DFT results

Task: estimate the a mean-field microkinetic model on optB88-vdW//rev-vdW-DF2 (worse than guessing on published processes) result for two-step (AB) thermal ALD of Mo on single-crystal Mo(321), A = MoCl4, B = HCOOH (doses: 10 Pa for 2 s then 100 Pa for 10 s, with 5 s purges) (remark: this model missed its lab check; every site acts as a step edge in the model; no growth of Mo; that may be false, as this functional puts deposition too far uphill).
Answer: net GPC (Mo, 300 °C) 0.00 atoms/nm² and net GPC (Mo, 400 °C) -0.14 atoms/nm²